formula; space group; system; theory; result
In3GaP3Sb; Amm2; -; M08-HX; calculated minimum direct band gap 2.937 eV
GaNbO4; C2/m; -; B1WC; calculated minimum direct band gap 5.305 eV
SbPSe₄; #2; -; rev-vdW-DF2; calculated minimum direct band gap 0.726 eV
MgPbSe₂; #26; on the lattice of PbCdSe2; HSE; "calculated minimum direct band gap 2.705 eV; median energy of optical excitations 5.441 eV"